First-principles data

When Ga-substituted rutile TiO2 (8-f.u. supercell, 2 Ga_Ti, 1 oxygen vacancy) ((110) film strained to lattice-match RuO2, minimum-energy configuration among those sampled, P1 space group) is calculated with DFT (PBEsol) (remark: not checked against measurements; for one orientation of the dopants), the elastic strain energy relative to the stress-free state is 55.1 meV per formula unit, the in-plane stress (σxx + σyy)/2 (tensile positive) is 1.8 GPa, the in-plane film strain due to the basal lattice mismatch (positive if tensile) is -2.78 % and the in-plane epitaxial strain applied through c (positive for tension) is 4.24 %. When the aqueous cleavage of the Si-N bond of Si(NHSiH3)3-NH2 (a cluster model of silicon nitride) by OH⁻ (3 further explicit waters, etchant at 1 mol/L, associative path) is calculated with r2SCAN-D4/SMD//B3LYP-D4 (remark: this method missed its lab check; in ωB97M-V/SMD it lies below a neighboring minimum, so is no barrier from that side), the ΔG(TS3, Si–N cleavage + H transfer) vs. separated reactants at 25 °C is 2.6 kJ mol⁻¹.